Calculated properties

compound & system & functional & remark & ¹⁷O quadrupole coupling constant (C_Q) [MHz] & EFG asymmetry parameter η \\
\hline
a-InGaZnO4 cooled at a rate of 3 × 10¹² K/s & O atom (bonded to 2 Ga and 1 Zn at 1.83 to 1.88 Å), non-defective cell, melt-quench realization 8 & r2SCAN & such values missed their lab check; a learned potential made the glass & 5.61 & 0.52 \\